Simulation summary

BaIn₂As₂ (001) (P2/m), terminated by Ba over In and, on the other side, terminated by In over As; r2SCAN+rVV10; average surface energy of the two slab faces: 0.56 J/m^2; mean direction-averaged surface stress (tensile positive): -0.1 N/m
Zr₃Pt₄ (101̄1) (R3̄), terminated by Zr over Pt and Pt; r2SCAN meta-GGA; average surface energy of the two slab faces: 1.91 J/m^2; mean direction-averaged surface stress (tensile positive): 1.9 N/m
LaNb₃O₉ (110) (C2/m), terminated by 2 O (out of NbO₂) over O, Nb (out of NbO₂), LaO, NbO₂, O, NbO₂, LaO, NbO₂, O, NbO₂ and O and, on the other side, terminated by 2 O (out of NbO₂) over Nb (out of NbO₂) and O; r2SCAN meta-GGA; average surface energy of the two slab faces: 0.99 J/m^2; mean direction-averaged surface stress (tensile positive): 0.2 N/m
Nb₂GeSiSb₂ (100) (P4̄m2), terminated by NbGeSb over NbSiSb and, on the other side, terminated by NbSiSb over NbGeSb; r2SCAN meta-GGA; average surface energy of the two slab faces: 1.60 J/m^2; mean direction-averaged surface stress (tensile positive): 1.0 N/m
SrAgGa₆ (001) (P4/mmm), terminated by Sr over Ga and, on the other side, terminated by Ga over 2 Ga; r2SCAN meta-GGA; average surface energy of the two slab faces: 0.97 J/m^2; mean direction-averaged surface stress (tensile positive): 0.5 N/m
CuHg₂GaTe₄ (110) (I4̄), terminated by Te over HgGa and, on the other side, terminated by Te over CuHg; r2SCAN+rVV10; average surface energy of the two slab faces: 0.41 J/m^2; mean direction-averaged surface stress (tensile positive): 0.3 N/m
Zr₁₀Si₇ (0001) (P3̄1m), terminated by 2 Zr over Zr₃Si₃ and, on the other side, terminated by Zr₃Si₃ over Zr₂Si; r2SCAN meta-GGA; average surface energy of the two slab faces: 1.75 J/m^2; mean direction-averaged surface stress (tensile positive): 1.1 N/m
TbIrSi₃ (001) (I4mm), terminated by Tb over Si and, on the other side, terminated by Ir over 2 Si; r2SCAN meta-GGA; average surface energy of the two slab faces: 1.75 J/m^2; mean direction-averaged surface stress (tensile positive): 1.4 N/m